Calculations on KNaLa2V2O8 in P21/m with DFT-r2SCAN yield a formation energy from the elements of -2.9 eV atom⁻¹.
Calculations on ZrAu2 in I4/mmm (without spin polarization) with DFT-r2SCAN yield a bulk modulus B0 of 159 GPa.
Calculations on Mg23RuW8O48 in P1 with r2SCANh yield a net spin moment of 0.0 μ_B/atom.
Calculations on a (103) slab of Mn2RuIr3 in P4/mmm (slab: large) with DFT-r2SCAN yield an adsorption energy E_ads of N at the r2SCAN level of -0.21 eV, an adsorption energy E_ads of O at the r2SCAN level of -0.39 eV and an E_ads(N) − E_ads(O) (r2SCAN) of 0.18 eV.
With r2SCAN+rVV10, we obtain for BaTiN2 in P21/c an atomic volume of 18 Å3/atom.
Calculations on KIn2AsSe2 in R3m with r2SCAN+rVV10 yield an atomic volume of 31 Å3/atom.
With DFT-r2SCAN, we obtain for a (10-10) slab of Zr6O2N in P-31m a work function Φ of 3.1 eV.
With DFT-HSE06, we obtain for SrFe7Sc15InS32 in Cm (remark: the magnetic order is undecided) a net spin moment of 0.1 μ_B/atom.